DFT results

V2SiO5 (I41/amd), Ge substituting for Si, 1 in 4 | r2SCAN meta-GGA | net spin moment of the cell: 16 μB | largest spin moment on one atom: 1.660 μB